Simulation summary

HSE predicts that a freestanding sheet of GeSSe (+1.6% equibiaxial in-plane strain) (remark: doubtful) has a valence band maximum below the vacuum level of 6.2 eV.

r²SCAN gives LaPd2Sb2 (P4/nmm) (+1% (100) biaxial strain, out-of-plane dimension fixed) an average DOS within approximately ±0.2 eV of the Fermi level of 0.363 states/eV per atom, an E_strained − E_unstrained of 3.092 meV atom⁻¹ and an average in-plane normal stress (+ tensile, − compressive) of 2.096 GPa.

PBE+D3(BJ) predicts that NaCl-type rubidium bromide (uniaxial strain ∥ [001]: -2%) has an electron effective mass m* of 0.37 mₑ.

r²SCAN predicts that MoSeTe (P-6m2) (+2.25% (0001) biaxial strain) (remark: doubtful: the gap is so narrow that the bands may be inverted) has a hole effective mass (harmonic mean over directions) of 0.798 mₑ.

GGA-PBEsol gives Si3Sb4 (P63/m) (uniaxial strain ∥ [1-100]: -1.5%) (remark: doubtful) an average DOS within approximately ±0.4 eV of the Fermi level of 0.275 states/eV per atom.

LDA predicts that GaGeSbTe4 (I-4m2) has an average DOS within approximately ±0.2 eV of the Fermi level of 0.486 states/eV per atom.

PBE0 gives KScBr4 (Cmmm) (+3% [001]/[100] shear strain) a calculated energy gap of 4.5 eV.

r²SCAN gives ZrMnCu2 (P4mm) a net magnetization of 0.9 μB per atom.

GGA-PBE predicts that ScInSi2O7 (C2) (+1% (010) biaxial strain) has a calculated energy gap of 3.6 eV.

GGA-PBEsol predicts that Al2NP (P-4m2) has a ΔH_f of -0.7 eV per atom.

GGA-PBE gives Co3NiSiGe (Pm) (+3% biaxial strain in the (010) plane) a lattice constant a of 5.148 angstrom, a unit-cell parameter b of 3.653 angstrom, a unit-cell parameter c of 7.397 angstrom, a ρ_calc of 8.026 g cm⁻³, a mean distance to the closest neighbouring atom of 2.350 angstrom and a minimum distance from Si to its nearest neighbors of 2.302 angstrom.

PBE+D3(BJ) gives 4H-copper (P63/mmc) an average DOS within approximately ±0.2 eV of the Fermi level of 0.306 states/eV per atom and an average Fermi velocity of 9.842 10⁵ m/s.